Computed values

According to HSE06, extra O atom at an interstitial site near the amorphous Al2O3/amorphous In3GaZn2O8 interface (a-In3GaZn2O8, 2.4 Å from interface 1, neighbours 2 Ga + 1 O at q = +2, 2 Ga + 1 Zn at q = -2) (remark: one site in one model; shallow levels aren't counted; the defect moves or rebonds away from this site; its depth differs with its charge) has a stable charge state at the a-In3GaZn2O8 VBM of 2 e and a stable defect charge for the Fermi level at the bottom of the conduction band of amorphous In3GaZn2O8 of -2 e.

At the HISS level, Ga_Hf near the a-HfO2/a-In3GaZn2O8 interface (interface 2, depth 2.0 Å into a-HfO2, 7 oxygen neighbors) (remark: one site in one model; shallow levels aren't counted) shows a stable charge state at the a-In3GaZn2O8 VBM of 1 e and a stable defect charge for the Fermi level at the bottom of the conduction band of amorphous In3GaZn2O8 of -1 e.